First-principles data

Q: What does r2SCAN+rVV10 give for IrCuAl2 in Fm-3m?
A: The bulk modulus K is 193 GPa.

Task: estimate the r2SCAN+U result for double perovskite Ba2NiMoO6 in Fm-3m.
Answer: bulk modulus K 144 GPa

Task: estimate the DFT (r2SCAN) result for TaNb2Ni9 in I4/mmm.
Answer: bulk modulus K 234 GPa

Task: estimate the r2SCAN+rVV10 result for BaP₂N₄ in P6₃22, hexagonal.
Answer: bulk modulus K 161 GPa

Task: estimate the r2SCAN+rVV10 result for Zr₃Se₂ in I4/mmm, tetragonal.
Answer: bulk modulus K 71 GPa

Task: estimate the r2SCAN+U result for Cr₂WO₆ in Pbcn, orthorhombic.
Answer: bulk modulus K 224 GPa

Q: What does r2SCAN+rVV10 give for RbInTe2 in C2/c?
A: The bulk modulus K is 19 GPa.

Q: What does DFT (r2SCAN) give for Ir₂Zn₂Al in I4/mmm, tetragonal?
A: The bulk modulus K is 202 GPa.

Task: estimate the DFT (r2SCAN) result for Hf₇SnO₁₆ in P1, triclinic.
Answer: bulk modulus K 218 GPa

Q: What does DFT (r2SCAN) give for PrRhS₃ in Pnma, orthorhombic?
A: The bulk modulus K is 103 GPa.

Task: estimate the DFT (r2SCAN) result for Ac₂AsSe in Fd3̄m, cubic.
Answer: bulk modulus K 65 GPa

Task: estimate the DFT (r2SCAN) result for LiMgNi2Al3 in I4mm.
Answer: bulk modulus K 64 GPa

Task: estimate the r2SCAN+U result for FeOF in Pbam.
Answer: bulk modulus K 144 GPa

Q: What does DFT (r2SCAN) give for Sc₂Os in Fd3̄m, cubic?
A: The bulk modulus K is 119 GPa.

Q: What does DFT (r2SCAN) give for ZrGeAs in P4/nmm?
A: The bulk modulus K is 117 GPa.

Q: What does DFT (r2SCAN) give for CaMgHf2N4 in P2/c?
A: The bulk modulus K is 192 GPa.

Q: What does DFT (PBEsol) give for IrGe in Pnma?
A: The bulk modulus K is 194 GPa.

Q: What does r2SCAN+rVV10 give for MgHfBr6 in P-31c?
A: The bulk modulus K is 16 GPa.

Task: estimate the r2SCAN+U result for AlTi₃O₈ in P1̄, triclinic.
Answer: bulk modulus K 178 GPa

Task: estimate the r2SCAN+U result for CuBe₃AlO₅ in R3̄m, rhombohedral.
Answer: bulk modulus K 208 GPa

Task: estimate the DFT (r2SCAN) result for BaPt₃P₂ in C2/m, monoclinic.
Answer: bulk modulus K 113 GPa

Q: What does DFT (r2SCAN) give for PtAl in P6₃/mmc, hexagonal?
A: The bulk modulus K is 160 GPa.

Task: estimate the DFT (r2SCAN) result for Ga2Ti5N3 in R-3m.
Answer: bulk modulus K 185 GPa

Q: What does r2SCAN+rVV10 give for InGeAsS in P6₃mc, hexagonal?
A: The bulk modulus K is 33 GPa.

Task: estimate the r2SCAN+U result for LiNi₈Ga₃O₁₆ in Pm, monoclinic.
Answer: bulk modulus K 189 GPa

Task: estimate the DFT (r2SCAN) result for cubic praseodymium orthoaluminate.
Answer: bulk modulus K 217 GPa

Q: What does DFT (r2SCAN) give for L12 Fe₃Ga?
A: The bulk modulus K is 173 GPa.

Q: What does DFT (r2SCAN) give for Mn2SnO6 in P42/mnm?
A: The bulk modulus K is 233 GPa.

Task: estimate the DFT (r2SCAN) result for V₆WRu in P4/mmm, tetragonal.
Answer: bulk modulus K 222 GPa

Task: estimate the DFT (r2SCAN) result for Y₅CSe₄ in I4/m, tetragonal.
Answer: bulk modulus K 82 GPa

Task: estimate the DFT (r2SCAN) result for Sc7O6N3 in P-31m.
Answer: bulk modulus K 147 GPa

Q: What does DFT (r2SCAN) give for Li2CuSiS4 in Pmn21?
A: The bulk modulus K is 46 GPa.